Computed values

r2SCAN+rVV10 gives chalcopyrite GaInSb2 a ρ_calc of 5.66 g/cc, an E_hull (compound itself excluded from the hull) of 5 meV atom⁻¹ and a cohesive energy per atom of 3.02 eV/atom. DFT-r2SCAN gives Sn2Cs4Br3Cl9 (Cm, No. 8) a ρ_calc of 3.71 g/cc, an E_hull (compound itself excluded from the hull) of 31 meV atom⁻¹ and a cohesive energy per atom of 3.07 eV/atom. DFT-r2SCAN predicts that PtGeO4 (I41md) has a ρ_calc of 9.05 g/cc, an E_hull (compound itself excluded from the hull) of 0 meV atom⁻¹ and a cohesive energy per atom of 4.67 eV/atom. DFT-r2SCAN predicts that Ca3As2F4 (Pmm2, No. 25) has a ρ_calc of 3.74 g/cc, a cohesive energy per atom of 4.80 eV/atom and a DOS at the Fermi level of 0.102 per eV per atom. r2SCANh gives NbTi2BiNa2O3F12 (Cc, No. 9) a ρ_calc of 3.93 g/cc. DFT-r2SCAN gives Ce2O2Se (P-3m1, No. 164) a ρ_calc of 6.52 g/cc and a cohesive energy per atom of 6.55 eV/atom. DFT-r2SCAN predicts that SrAl2O7B2 (R32, No. 155) has a ρ_calc of 2.73 g/cc, an E_hull (compound itself excluded from the hull) of 23 meV atom⁻¹ and a cohesive energy per atom of 6.50 eV/atom. r2SCAN+rVV10 predicts that NaAsSe2 (Cc, No. 9) has a ρ_calc of 4.12 g/cc, an E_hull (compound itself excluded from the hull) of -34 meV atom⁻¹ and a cohesive energy per atom of 3.04 eV/atom.